{"compound": "gallium zinc oxide (amorphous, 2 Ga per 1 Zn)", "system": "Ga atom (bonded to 5 O; 3.56 Å from the defect) at an O vacancy holding one H (charge -1; as H on metal; the missing O was bonded to 2 Ga and 1 Zn; nearest metals Ga at 1.4 Å, Zn at 1.8 Å, Ga at 2.2 Å, Ga at 3.1 Å and Ga at 3.2 Å)", "method": "r2SCAN meta-GGA", "remark": "such values missed their lab check; a learned potential made the glass; metals trap two of the electrons", "⁷¹Ga C_Q [MHz]": 14.7, "electric-field-gradient (EFG) asymmetry η": 0.65}
{"compound": "indium gallium oxide (amorphous, 1 In per 5 Ga)", "system": "Ga atom (bonded to 5 O; 3.81 Å from the defect) at interstitial H (charge -1; as H on metal; nearest metals Ga at 1.5 Å, Ga at 2.7 Å, Ga at 2.8 Å, Ga at 2.9 Å and Ga at 3.1 Å)", "method": "HSE06 on r²SCAN geometries", "remark": "such values missed their lab check; a learned potential made the glass; usually not the lowest form at this charge; the sign means little, as η is near 1", "⁷¹Ga C_Q [MHz]": 11.3}
{"compound": "gallium zinc oxide (amorphous, 5 Ga per 1 Zn)", "system": "Ga atom (bonded to 4 O; to 5 O without the defect; 2.42 Å from the defect) at an O vacancy (charge +2; the missing O was bonded to 2 Ga and 2 Zn; nearest metals Ga at 2.2 Å, Ga at 2.4 Å, Zn at 2.5 Å, Zn at 2.8 Å and Ga at 3.4 Å)", "method": "LAK on r²SCAN geometries", "remark": "such values missed their lab check; a learned potential made the glass", "⁷¹Ga C_Q [MHz]": 24.3}